Simulation summary

Zr5Al2C3 (R-3m) by MS1 (remark: doubtful: it includes the strain energy of another functional's geometry) -> energy of formation -0.78 eV per atom
SnPSe (Immm, No. 71) by DFT (r2SCAN) (remark: doubtful: it includes the strain energy of another functional's geometry) -> energy of formation 0.06 eV per atom
Ca2Ir3Si (R-3m, No. 166) by DFT (r2SCAN) -> energy of formation -0.70 eV per atom
Sr2CdH6 (P-3m1, No. 164) by hybrid DFT (HSE06) (remark: doubtful: it includes the strain energy of another functional's geometry) -> energy of formation -0.31 eV per atom
CaLaNi4As4 (P4/mmm, No. 123) by SevenNet-0 (machine-learned potential) -> energy of formation -0.77 eV per atom
NbIr3Al2 (P4/mmm, No. 123) by SG4 -> energy of formation -0.85 eV per atom
CoAg5 (P4/mmm, No. 123) by DFT (PBEsol) -> energy of formation 0.18 eV per atom
Ba3Sc2Cu2O5S2 (I4/mmm, No. 139) by MACE-MPA-0 (machine-learned potential) -> energy of formation -2.43 eV per atom
YSi2 (Cmcm, No. 63) by DFT (PBEsol) -> energy of formation -0.59 eV per atom
Mo3WS12 (Cm, No. 8) by DFT (LDA) (remark: doubtful: it includes the strain energy of another functional's geometry) -> energy of formation -0.34 eV per atom
W2VS5Te (P3m1) by DFT (LDA) (remark: doubtful) -> energy of formation -0.85 eV per atom
NbRuFeIn (F-43m, No. 216) by PET-OMat-S (machine-learned potential) -> energy of formation -0.07 eV per atom
SnGeSi6 (C2, No. 5), C2 order by DFT (LDA) (remark: doubtful: it includes the strain energy of another functional's geometry) -> energy of formation 0.06 eV per atom
Mg2AgGaSeS3 (Cm) by hybrid DFT (HSE06) -> energy of formation -1.07 eV per atom
Ca2Ag5Al2 (P4/mmm, No. 123) by optB88-vdW (remark: doubtful: it includes the strain energy of another functional's geometry) -> energy of formation -0.27 eV per atom
MnFe3Pd (I4mm, No. 107) by PET-OMat-S (machine-learned potential) -> energy of formation 0.03 eV per atom